Simulation summary

Q: What does r2SCAN's bands fitted to HSE06's (with spin-orbit coupling) give for In3AlP4 (space group P-43m)?
A: The SOC-included HSE06 gap of the input bands is 1.98 eV.

Q: What does r²SCAN give for B4 Mo1 Sc1 (space group Immm, No. 71)?
A: The r2SCAN electron-phonon resistivity at room temperature in the lowest-resistivity direction, including any SOC correction is 12.56 uOhm cm.

Q: What does r²SCAN give for Dy1 Tl7 (space group Fm-3m, No. 225)?
A: The width of the spectral range with hyperbolic behavior is 0.00 eV, the CIELAB chroma is 3, the color coordinate L* is 90, the colour coordinate a* is 2, the b* component in CIE L*a*b* color space is 2 and the minimum plasma energy over polarizations is 5.58 eV.

Q: What does Meep, on r2SCAN give for Fe1 Mn3 (space group Pmmm, No. 47)?
A: The extinction ratio of the wire grid at 365 nm is 32.1 dB and the WGP transmittance at 365 nm is 67 %.